* orthorhombic Nb2CrMnP2 (100) [#31], 3.5 Å slab: PBEsol net magnetic moment 0.08 μB/atom
* monoclinic Ga3AlB2AsSb5 [#8]: HSE06 (remark: doubtful: it includes the strain energy of another functional's geometry) energy of mixing from Ga3Al3AsSb5 and Ga3B3AsSb5 in the P1 structure 39.35 meV/atom
* monoclinic InGa5As6 [#6], Sn-for-As substitution (Sn_As) (site 3 of 6), x_Sn = 8.33%: PBE calculated gap between filled and empty levels 0.000 eV
* orthorhombic SnGeSi4 [#44]: PET-OMat-S (machine-learned potential) formation energy 0.10 eV/atom
* Si2GeN4 [P21/m], (010) surface, 5.9 Å film: revPBE (remark: doubtful: it includes the strain energy of another functional's geometry) surface energy 2.16 J/m2
* CoAg [P-6m2]: MACE-MPA-0 (machine-learned potential) lowest optical phonon at the zone centre (negative if imaginary) 82.49 cm⁻¹
* tetragonal ordered Hf0.8Zr0.2N [#139], O-for-N substitution (O_N) (next to 2 Hf and 4 Zr), x_O = 20%: optB86b-vdW density of states within about 0.4 eV of the Fermi level 0.331 states/eV per atom
* GaAlO3, (100)-oriented film, ~12 Å thick, indexed on the ordered crystal's axes, outermost Al replaced by In: PBEsol ionization energy 6.64 eV
* Hf2ZrSi3O12 [P1]: PBE (remark: doubtful: it includes the strain energy of another functional's geometry) formation energy -3.03 eV/atom
* GeSi2O6 [C2], neutral Ge vacancy, 36-atom cell, from the pure elements: r2SCAN (remark: doubtful: it includes the strain energy of another functional's geometry) formation energy 12.69 eV
* monoclinic PtPdGeSi [#11], Bi-for-Ge substitution (Bi_Ge), 1 in every 8 substituted: r2SCAN (remark: doubtful: it includes the strain energy of another functional's geometry) substitution energy 1.25 eV
* TiMoAlC [P-6m2], neutral Al-on-Mo antisite, 32-atom cell, from the pure elements: PET-OMat-S (machine-learned potential) formation energy 1.33 eV
* rock-salt TiN [#225], O-for-N substitution (O_N), 1 in every 16 substituted: PBEsol (remark: doubtful) substitution energy -1.55 eV
* trigonal ordered AlP0.5As0.5 (11-20) [#156], 9.9 Å slab: PET-MAD-S 1.6 (machine-learned potential) surface energy 0.82 J/m2
* tetragonal Si2CGe [#115]: PBEsol lattice constant a 3.484 Å, lattice constant c 9.949 Å, density 3.872 g/cm³, mean distance to the nearest neighbour 2.108 Å, shortest distance between two atoms 1.984 Å
* monoclinic Fe4Co (100) [#12], 11.4 Å slab: PBEsol surface energy 3.02 J/m2